DFT results

compound; symmetry; case; theory; surface energy [J/m2]
SrCaNF; R3m; (11-20) surface plane, 9.0 Å film; HSE; 1.06